Computed values

formula & space group & system & lab value & functional & calculated energy gap [eV] \\
\hline
rock salt strontium oxide & - & - & band gap 5.8 eV & vdW-DF-C09 & 3.20 \\
Y3PdAl3Si2 & - & (10-10) film, about 12 Å thick (on the ordered crystal's own axes), with La for the outermost Y & - & hybrid DFT (HSE06) & 0.00 \\
Sc4Ag2CuAl & R-3m & (11-20) surface, 11.8 Å film & - & HISS & 0.00 \\
monoclinic Y$_2$IrGe & P2$_1$/m, No. 11 & (010) surface plane, 8.2 Å film & - & optB88-vdW & 0.00 \\
triclinic CsSe$_3$ & P$\bar{1}$, No. 2 & - & - & hybrid DFT (HSE06) & 2.00 \\
trigonal Au$_5$CuSn$_6$ & P$\bar{3}$1m, No. 162 & (11$\bar{2}$0) surface plane, 7.4 Å film & - & DFT (PBEsol) & 0.00 \\
RuNi$_2$Cu$_2$Al$_5$ & - & (110) slab, about 8 Å thick (on the ordered crystal's own axes), with In for the outermost Al & - & hybrid DFT (HSE06) & 0.00 \\
cubic Mg$_6$NiO$_8$ & Fm$\bar{3}$m, No. 225 & - & - & HSE12 & 3.84 \\